Compound  Symmetry  Case  Functional  Remark  Result
3C-silicon carbide  #216  Na substitutional on C (NaC), defect charge +2, spin moment 1 μ_B, off-site Na configuration, n_def = 1×10²⁰ cm⁻³, scattering by free carriers excluded  r2SCAN + T-matrix and Boltzmann transport  this method missed its lab check on dopants that give free carriers; the defect's scattering is probably a little low; leaves out scattering by the defect's spin or reorientation; rough, as an atom is too loosely held to be harmonic  κ_L (300 K, boundary MFP 20 nm) 27.3 W/(m·K); κ_L (300 K, boundary MFP 100 nm) 54.9 W/(m·K); κ_L (300 K, boundary MFP 1000 nm) 85.5 W/(m·K)
MgO  Fm-3m  Ti on Mg's site, charge +1, 1 unpaired electron, no free-carrier scattering  PBEsol (partly with r2SCAN force constants) + T-matrix and Boltzmann transport  the same calculation in r2SCAN missed its lab check on dopants that give free carriers; the defect's scattering is probably a little low; leaves out scattering by the defect's spin or reorientation; sensitive to a small gap between the defect's levels  κ_lat(300 K) at a defect concentration of 1×10¹⁷ cm⁻³ 54.2 W/(m·K); k_L (300 K, defect conc. 1e18 cm⁻³) 54.2 W/(m·K); phonon contribution to the thermal conductivity at room temperature with 1 × 10¹⁹ defects per cm³ 53.4 W/(m·K); lattice thermal conductivity at room temperature for a defect concentration of 1 × 10²⁰ cm⁻³ 47.8 W/(m·K); κ_lat(300 K) at a defect concentration of 1×10²¹ cm⁻³ 29.9 W/(m·K)